crystal  space group  case  method  remark  result
solution-phase oxidation by HO2⁻ of the Si–Ge linkage in Si(GeH3)3–GeH3 (a cluster mimicking SiGe, with water as solvent)  -  reactants plus 3 explicit H2O, etchant conc. 1 M, multistep oxidative route  PBE0-D3(BJ)/SMD//B3LYP-D4  this method missed its lab check  Gibbs energy of the reactant complex relative to the separated reactants (25 °C) 18.2 kJ/mol; Gibbs energy of the first transition state relative to the separated reactants (Si-O forms, 25 °C) 47.7 kJ/mol; Gibbs energy of the intermediate relative to the separated reactants (adduct, 25 °C) 32.4 kJ/mol; Gibbs energy of the second transition state relative to the separated reactants (Ge-O forms, Si-Ge breaks and O-O breaks, 25 °C) 64.5 kJ/mol; Gibbs energy of the product complex relative to the separated reactants (25 °C) -380.3 kJ/mol
Zr-doped SrTiO3 perovskite (1 Zr replacing Ti per 4 f.u.)  -  (111) epilayer, in-plane strain ε∥ = +2%, space group P1, pseudocubic a ≤ b ≤ c  r2SCAN+rVV10  not checked against measurements; for one orientation of the dopants; the cell is polar, so this may be a frozen ferroelectric's response; omits the quantum motion that keeps real SrTiO3 non-polar; includes local shifts around the defects  ionic polarization from formal charges 16.4 μC/cm²
GaAs (gallium arsenide)  F-43m  substitutional C solute on the As site at a coherent (111) twin boundary, rotation twin, charge state -1, relative to the same bulk site on the lower-energy side of the polar boundary  PBEsol on rescaled r2SCAN geometries (VASP)  not checked against measurements; uncertain by about 0.005 eV from the potential step across the fault  site energy (1.2 Å from the fault's middle towards the cation face, in hexagonal stacking) 0.039 eV; site energy (2.1 Å from the fault's middle towards the anion face, in cubic stacking) 0.017 eV; site energy (4.5 Å from the fault's middle towards the cation face, in cubic stacking) 0.002 eV
gas-phase formation of Nb(OOH)F4 and HF from NbF5 and H2O2 by protonolysis  -  -  CCSD(T)//ωB97X-D3(BJ)  the same calculation in ωB97M-V missed its lab check on transition metals' reaction enthalpies  reaction enthalpy at 298 K 0.2 kJ/mol